First-principles data

Task: estimate the PBEsol result for Na2RaSnSe4 [I-42m].
Answer: VRH shear modulus G 10.06 GPa, Hill-averaged Young's modulus 26.93 GPa, single-crystal elastic constant C11 54.65 GPa, single-crystal elastic constant C12 19.89 GPa, single-crystal elastic constant C13 16.05 GPa and single-crystal elastic constant C33 39.62 GPa

Q: What does MACE-MPA-0 (machine-learned potential) give for AuSnAs [C2]?
A: The VRH shear modulus G is 13.19 GPa, the Hill-averaged Young's modulus is 35.49 GPa, the Poisson's ratio from the Hill-averaged bulk and shear moduli is 0.346, the isotropic aggregate V_P is 2.614 km s⁻¹, the S-wave velocity of the polycrystalline material is 1.270 km s⁻¹ and the θ_D from elastic constants is 142.6 K.

Q: What does PBEsol give for MgAgCl3 [P2_1/m]?
A: The VRH shear modulus G is 8.96 GPa, the Hill-averaged Young's modulus is 22.34 GPa, the Poisson's ratio from the Hill-averaged bulk and shear moduli is 0.247, the isotropic aggregate V_P is 2.797 km s⁻¹ and the S-wave velocity of the polycrystalline material is 1.622 km s⁻¹.

Task: estimate the EAM (force field) result for Ta5Cu [C2/m] (remark: doubtful: it relaxed to a cell whose proportions differ from the given one's by over 8%).
Answer: VRH shear modulus G 55.52 GPa, Hill-averaged Young's modulus 148.5 GPa, Poisson's ratio from the Hill-averaged bulk and shear moduli 0.337, isotropic aggregate V_P 3.791 km s⁻¹, S-wave velocity of the polycrystalline material 1.878 km s⁻¹ and θ_D from elastic constants 244.0 K

Q: What does PET-OMAD-S (machine-learned potential) give for Ti2TaSi4Ge2 [C2]?
A: The VRH shear modulus G is 103.1 GPa, the Hill-averaged Young's modulus is 250.1 GPa, the max. Γ phonon freq. (computed cell) is 371.3 cm⁻¹, the Ti2TaGe6–Ti2TaSi6 mixing energy (C222 endmembers as reference) is 9.766 meV atom⁻¹, the Poisson's ratio from the Hill-averaged bulk and shear moduli is 0.213 and the isotropic aggregate V_P is 6.446 km s⁻¹.

Q: What does PBEsol give for Hg2Zn5S6Se [Cm]?
A: The VRH shear modulus G is 27.29 GPa, the Hill-averaged Young's modulus is 72.50 GPa and the Poisson's ratio from the Hill-averaged bulk and shear moduli is 0.328.

Task: estimate the PET-MAD-S 1.6 (machine-learned potential) result for Sc3HfSn2C2 [P3m1].
Answer: VRH shear modulus G 68.25 GPa, Hill-averaged Young's modulus 164.8 GPa, single-crystal elastic constant C11 181.0 GPa, single-crystal elastic constant C12 48.89 GPa, single-crystal elastic constant C13 44.57 GPa and single-crystal elastic constant C33 206.9 GPa

Task: estimate the PET-OMAD-S (machine-learned potential) result for SrCu2Sn [P6_3/mmc].
Answer: VRH shear modulus G 27.75 GPa, Hill-averaged Young's modulus 70.13 GPa, single-crystal elastic constant C11 134.6 GPa, single-crystal elastic constant C12 55.11 GPa, single-crystal elastic constant C13 12.83 GPa and single-crystal elastic constant C33 63.32 GPa

Task: estimate the PET-OMat-S (machine-learned potential) result for ScPtGa [P-62m].
Answer: VRH shear modulus G 50.42 GPa, Hill-averaged Young's modulus 132.6 GPa, single-crystal elastic constant C11 194.6 GPa, single-crystal elastic constant C12 92.13 GPa, single-crystal elastic constant C13 93.06 GPa and single-crystal elastic constant C33 141.4 GPa

Q: What does PET-OMat-S (machine-learned potential) give for MnPt2Al [P4/mmm] (remark: not the ground state)?
A: The VRH shear modulus G is 68.22 GPa, the Hill-averaged Young's modulus is 180.7 GPa, the single-crystal elastic constant C11 is 266.7 GPa, the single-crystal elastic constant C12 is 100.6 GPa, the single-crystal elastic constant C13 is 142.1 GPa and the single-crystal elastic constant C33 is 236.8 GPa.

Q: What does SevenNet-l3i5 (machine-learned potential) give for MgCdSSe [Pm]?
A: The VRH shear modulus G is 16.14 GPa, the Hill-averaged Young's modulus is 43.49 GPa, the Poisson's ratio from the Hill-averaged bulk and shear moduli is 0.347, the isotropic aggregate V_P is 4.212 km s⁻¹, the S-wave velocity of the polycrystalline material is 2.038 km s⁻¹ and the θ_D from elastic constants is 228.8 K.

Task: estimate the MACE-MPA-0 (machine-learned potential) result for CaRuNiSi2 [I-4m2].
Answer: VRH shear modulus G 56.46 GPa, Hill-averaged Young's modulus 144.3 GPa, single-crystal elastic constant C11 180.9 GPa, single-crystal elastic constant C12 69.32 GPa, single-crystal elastic constant C13 78.18 GPa and single-crystal elastic constant C33 162.4 GPa

Q: What does MEAM (force field) give for Fe2Pt3 [Fdd2]?
A: The VRH shear modulus G is 97.56 GPa, the Hill-averaged Young's modulus is 256.9 GPa, the Poisson's ratio from the Hill-averaged bulk and shear moduli is 0.317, the isotropic aggregate V_P is 4.649 km s⁻¹, the S-wave velocity of the polycrystalline material is 2.408 km s⁻¹ and the θ_D from elastic constants is 334.9 K.

Q: What does MACE-MPA-0 (machine-learned potential) give for ScNbFeSiGe [Cm]?
A: The VRH shear modulus G is 69.60 GPa, the Hill-averaged Young's modulus is 178.9 GPa, the max. Γ phonon freq. (computed cell) is 401.4 cm⁻¹, the ScNbFeSi2–ScNbFeGe2 mixing energy (C2/m endmembers as reference) is 7.062 meV atom⁻¹, the Poisson's ratio from the Hill-averaged bulk and shear moduli is 0.285 and the isotropic aggregate V_P is 6.101 km s⁻¹.

Task: estimate the PET-OMAD-S (machine-learned potential) result for Zr4Ag4Si5Ge3 [I-42m].
Answer: VRH shear modulus G 68.26 GPa, Hill-averaged Young's modulus 172.1 GPa, max. Γ phonon freq. (computed cell) 333.9 cm⁻¹, ZrAgGe2–ZrAgSi2 mixing energy (P4/nmm endmembers as reference) 9.053 meV atom⁻¹, Poisson's ratio from the Hill-averaged bulk and shear moduli 0.261 and isotropic aggregate V_P 5.455 km s⁻¹

Task: estimate the PBEsol result for Mg2MnSe3 [Imm2] (remark: not the ground state).
Answer: VRH shear modulus G 14.22 GPa, Hill-averaged Young's modulus 39.02 GPa, maximum local spin moment 4.245 Bohr magnetons, Poisson's ratio from the Hill-averaged bulk and shear moduli 0.372, isotropic aggregate V_P 4.341 km s⁻¹ and S-wave velocity of the polycrystalline material 1.962 km s⁻¹